Simulation summary

Compound, Symmetry, Case, Functional, Remark, Formation energy E_f [eV]
Pt2CuGa, "P4/mmm, #123", "neutral Cu-on-Pt antisite defect, 32-atom host supercell, chemical potentials taken from the elemental phases", DFT (PBEsol), -, 0.61
ScNbPt2Sn2, "Pmn21, #31", "neutral vacant Sc site, 24-atom host supercell, chemical potentials taken from the elemental phases", hybrid DFT (HSE06), doubtful: it includes the strain energy of another functional's geometry, 5.00